DFT results

compound & system & theory & remark & result \\
\hline
O dangling bond with one Si backbond near the interface of SiO$_{2}$ on Si$_{0.5}$Ge$_{0.5}$(001) pseudomorphic to Si & 5.3 Å into the amorphous SiO2 from interface 1, total charge 0, reaction: O-H → bare O + H on a nearby anion & RPBE & one path at one site in one model; not checked against measurements & E$_{a}$,fwd 2.69 eV; energy of the transition state relative to the final state 0.39 eV; reaction energy, ΔE 2.30 eV \\
O vacancy near the interface of SiO$_{2}$ on the polar faces of GaN & 2.8 Å into the amorphous SiO2 from interface 2, the N face, (000-1), of GaN against SiO2, total charge 0, reaction: Si-Si + H2 → Si-H + H-Si & r²SCAN & one path at one site in one model; not checked against measurements & E$_{a}$,fwd 1.10 eV; energy of the transition state relative to the final state 2.78 eV; reaction energy, ΔE -1.67 eV \\
an N dangling bond (backed by two Si) near the interface of nitrided SiO2 on Si(110) & 0.3 Å into the amorphous SiO2 from interface 2, total charge 0, reaction: N-H + H′2 → N-H′ + HH′ & HISS & one path at one site in one model; the same calculation in HSE06 missed its lab check & E$_{a}$,fwd 3.38 eV; energy of the transition state relative to the final state 3.38 eV; reaction energy, ΔE 0.00 eV \\
Si DB backed by three C atoms near the 4H-SiC(11-20)/SiO$_{2}$ interface & 0.8 Å into the 4H-SiC from interface 1, total charge 0, reaction: Si-H + HF → Si-F + H2 & HSE & one path at one site in one model; an end point may not be fully relaxed; not checked against measurements & E$_{a}$,fwd 2.06 eV; energy of the transition state relative to the final state 1.46 eV; reaction energy, ΔE 0.61 eV \\
O-vacancy defect near the La-doped HfO$_{2}$/SiO$_{2}$/Si(001) interfaces & 1.0 Å into the amorphous HfO2 from interface 2, the first interface of SiO2 with HfO2, total charge 0, reaction: the O vacancy + H2 → 2 H on its cations & r2SCAN+rVV10 & one path at one site in one model; not checked against measurements & E$_{a}$,fwd 0.43 eV; energy of the transition state relative to the final state 1.08 eV; reaction energy, ΔE -0.64 eV \\
regular Ge-Ge bond near the Ge(001)/GeO$_{2}$ interface (nitrided GeO$_{2}$) & 1.1 Å into the Ge from interface 2, total charge 0, reaction: among the atoms of Ge-Ge + NH3, a step that breaks Ge-N, Ge-Ge and N-H and forms Ge-H, Ge-H, Ge-O and Ge-N & r2SCAN+rVV10 & one path at one site in one model; a more direct path may be much lower; an end point may not be fully relaxed; more than one step, with one saddle converged; the path dips below its start; not checked against measurements & E$_{a}$,fwd 1.67 eV \\
near-interface Si dangling bond with three Si back-bonds at Al$_{2}$O$_{3}$/Si(001) & 0.5 Å into the Si from interface 2, the lower (001) face of Si against Al2O3, total charge 0, reaction: among the atoms of Si• + HCl, a step that breaks O-H & r2SCAN+rVV10 & one path at one site in one model; a more direct path may be much lower; the start was held apart, and is no minimum; more than one step, with one saddle converged; the start differs between HSE06 and r2SCAN; not checked against measurements & E$_{a}$,fwd 0.55 eV \\
As dangling bond (back-bonds to one As, one Ga and one In) near Al$_{2}$O$_{3}$ on In$_{0.5}$Ga$_{0.5}$As(001) with an As-terminated surface & 1.3 Å into the In0.5Ga0.5As from interface 1, the upper As-terminated (001) face of In0.5Ga0.5As against Al2O3, total charge 0, reaction: As-H → bare As + H on a nearby anion & HSE & one path at one site in one model; not checked against measurements & E$_{a}$,fwd 1.87 eV \\
a Si dangling bond (backed by three Si) near the interface of SiO2 on Si0.75Ge0.25(001) strained to Si & 0.8 Å into the Si0.75Ge0.25 from interface 2, total charge 0, reaction: Si-H + NH3 → Si-NH2 + H2 & HISS & one path at one site in one model; not checked against measurements & E$_{a}$,fwd 1.16 eV; energy of the transition state relative to the final state 1.05 eV; reaction energy, ΔE 0.10 eV \\